HSE06 + transition-state theory with r2SCAN prefactors predicts that hydrogen interstitial (H_i) in amorphous Ga-Zn oxide with Ga:Zn = 2:1 (168-atom supercell, sample 8) (remark: a learned potential made the glass; the activation energy is too high, to judge by measurements) has a log10 of the diffusivity's Arrhenius prefactor in cm²/s (charge +1, 100 to 400 °C) of -1.4. HSE06 (relaxed in HSE06) + transition-state theory with r2SCAN prefactors gives oxygen vacancy in amorphous indium–gallium oxide (In:Ga atomic ratio 3:1) (180-atom supercell, sample 5) (remark: a learned potential made the glass; not checked against measurements; corrected for the glass's own relaxation) a log10 of the diffusivity's Arrhenius prefactor in cm²/s (charge +2, 100 to 400 °C) of -1.3. HSE06 + transition-state theory with r2SCAN prefactors predicts that oxygen vacancy (V_O) in amorphous indium gallium zinc oxide with In:Ga:Zn = 3:1:1 (168-atom supercell, sample 6) (remark: a learned potential made the glass; not checked against measurements) has a log10 of the diffusivity's Arrhenius prefactor in cm²/s (charge +2, 100 to 400 °C) of 0.3. r2SCAN + transition-state theory predicts that oxygen vacancy (V_O) in amorphous indium gallium zinc oxide with In:Ga:Zn = 1:2:1 (171-atom supercell, sample 8) (remark: a learned potential made the glass; not checked against measurements; corrected for the glass's own relaxation) has a log10 of the diffusivity's Arrhenius prefactor in cm²/s (charge +2, 100 to 400 °C) of -1.3. HISS + transition-state theory with r2SCAN prefactors predicts that hydrogen interstitial (H_i) in amorphous In-Zn oxide with In:Zn = 1:5 (150-atom supercell, sample 4) (remark: a learned potential made the glass; the activation energy is too high, to judge by measurements) has a log10 of the diffusivity's Arrhenius prefactor in cm²/s (charge +1, 100 to 400 °C) of -3.0. HSE06 + transition-state theory with r2SCAN prefactors gives interstitial H in amorphous InGaZnO4 (168-atom sample no. 5) (remark: a learned potential made the glass; the activation energy is too high, to judge by measurements) a log10 of the diffusivity's Arrhenius prefactor in cm²/s (charge +1, 100 to 400 °C) of -1.8. r2SCAN + transition-state theory gives interstitial hydrogen in amorphous indium gallium zinc oxide (In:Ga:Zn = 2:1:1) (171-atom supercell, sample 8) (remark: a learned potential made the glass; the activation energy is too high, to judge by measurements) a log10 of the diffusivity's Arrhenius prefactor in cm²/s (charge +1, 100 to 400 °C) of -2.0. HSE06 (relaxed in HSE06) + transition-state theory with r2SCAN prefactors gives oxygen vacancy in amorphous indium–zinc oxide (In:Zn atomic ratio 5:1) (174-atom supercell, sample 6) (remark: a learned potential made the glass; not checked against measurements) a log10 of the diffusivity's Arrhenius prefactor in cm²/s (charge +2, 100 to 400 °C) of -0.8.